Computed values

Calculations on the (110) facet of Fe2Ni [Cmme] (thickness t = 5.8 Å) with r2SCAN yield an average DOS within approximately ±0.2 eV of the Fermi level of 0.771 states/eV per atom, a DOS spin polarization near E_F of -63.96 % and a largest local magnetic moment (spin contribution) of 3.040 μ_B.